r²SCAN+D3(BJ) gives monoclinic RuO$_4$ (C2/c) (uniaxial strain ε = +1.6% along [001]) an a of 9.132 Å, a lattice constant b of 4.299 Å, a cell parameter along the c axis of 8.404 Å, a D$_{calc}$ of 3.735 g cm⁻³, an average nearest-neighbor distance of 1.688 Å and a minimum distance from O to its nearest neighbors of 1.688 Å. As measured, unstrained RuO4 (monoclinic, C2/c) has a density of 3.29 g/cm³ (298 K). SevenNet-0 (machine-learned potential) gives HfZr3O8 (P-4m2) a cell volume per atom of 11.6 A^3/atom. DFT-PBEsol gives orthorhombic TiSi$_2$O$_6$ (C222) ((001) biaxial strain, ε = -0.75%) a hole effective mass m$_h$* harmonically averaged over directions of 2.026 m0, a ΔE vs. the undeformed cell of 0.753 meV atom⁻¹ and an average in-plane stress (tensile positive) of -0.816 GPa. DFT-PBEsol predicts that monoclinic BaSb$_2$ (C2/m) has a formation energy of -0.67 eV per atom. revPBE predicts that rock-salt SrSe (Fm-3m) (+1.2% uniaxial strain along [001]) (remark: doubtful) has an electron effective mass of 0.39 m0. CHGNet 0.3.0 (machine-learned potential) gives a sheet of In2SeS (+2.4% uniaxial strain along a shortest lattice vector) a ΔE vs. the undeformed cell of 1.100 meV atom⁻¹ and a 2D uniaxial stress σ (positive in tension) of 0.382 N/m. MACE-MPA-0 (machine-learned potential) predicts that tetragonal Fe$_7$PtMnNi$_5$ (P4mm) has a softest optical mode frequency at q = 0 (negative if unstable) of 42.18 cm⁻¹. revTPSS predicts that InGa2Al3As6 (Pm) (remark: doubtful: it includes the strain energy of another functional's geometry) has a formation energy of -0.35 eV per atom. DFT (LDA) gives ZrPtGe (F-43m) a B$_0$ of 172 GPa. LAK gives PtHgIn (P3m1) (P3m1 order with 33% unlike pairs) a calculated bandgap of 0.00 eV. DFT-PBEsol predicts that monoclinic PbCdS$_2$O$_6$ (Pm) ((001) biaxial strain, ε = -0.75%) has an electron effective mass of 1.08 m0. DFT-PBEsol gives cubic ZrMn$_2$ (Fd-3m) a magnetization M of 0.47 μB per atom. DFT-PBEsol gives monoclinic ordered Sn$_{0.25}$Si$_{0.75}$O$_2$ (C2) a B$_0$ of 10 GPa. PBE+D3(BJ) gives TiMo2PtS8 (P3m1) (-2% biaxial strain in the (0001) plane) an out-of-plane strain normal to (0001) of 0.989 %. rSCAN gives tetragonal ordered Hf$_{0.5}$Zr$_{0.5}$N (P4/mmm) (under an applied pressure of 6 GPa) an electronic density of states near the Fermi level (within about 0.2 eV) of 0.296 states/eV per atom and a mean Fermi velocity ⟨v$_F$⟩ of 10.46 10⁵ m/s. DFT-PBE predicts that tetragonal ordered Hf$_{0.5}$Ti$_{0.5}$N (P4/mmm) has a D$_{calc}$ of 9.808 g cm⁻³, an average nearest-neighbor distance of 2.202 Å, an a of 3.127 Å, a cell parameter along the c axis of 4.404 Å and a mean Ti-site bond distance (CN = 6) of 2.208 Å.